Computed values

formula, space group, case, method, remark, density of states within about 0.2 eV of the Fermi level [states/eV per atom]
PbSiGe2, "Cm, monoclinic", "(010) surface plane, film thickness 8.4 Å", r2SCAN meta-GGA, doubtful, 0.149
θ-tantalum nitride, -, "(11-20) surface plane, film thickness 4.4 Å", r2SCAN meta-GGA, -, 1.014
NaAlGe, P4/nmm, -, r2SCAN meta-GGA, -, 0.101
AlB2-type yttrium disilicide, -, "(11-20) surface plane, film thickness 4.1 Å", GGA-PBEsol, -, 0.835
TiSnSe4, C2/m, -, PW91, -, 0.347
IrPtAu2, "P-6m2, hexagonal", -, DFT-LDA, -, 1.248
BeFeNiSi, -, "(110) surface slab, ~8 Å thick", GGA-PBEsol, "doubtful: a missing or small moment may come from starting with too little spin, or none", 0.693
MoReS2Se2, "Cm, monoclinic", -, vdW-DF-cx, -, 0.426
ZrCuSiAs, "P4/nmm, tetragonal", "(100) surface plane, film thickness 7.3 Å", r2SCAN meta-GGA, -, 0.476
LaNiBN, "P4/nmm, tetragonal", "(100) surface plane, film thickness 3.8 Å", GGA-PBE, -, 0.620
Janus PtSSe, "P3m1, trigonal", -, rev-vdW-DF2, doubtful, 0.149
RuNi, "R-3m, rhombohedral", "(11-20) surface plane, film thickness 7.8 Å", r2SCAN meta-GGA, -, 1.673
tantalum disulfide (TaS2), "R-3m, rhombohedral", "atomically thin sheet, 2 monolayers", vdW-DF-cx, -, 0.495
Li, Fm-3m, "(001) surface, 10.8 Å film", GGA-PBEsol, -, 0.500
vulcanite (copper monotelluride), -, "atomically thin sheet, 3 monolayers", r2SCAN+D3(BJ), -, 0.333
rutile iridium oxide, -, -, GGA-PBE, -, 0.512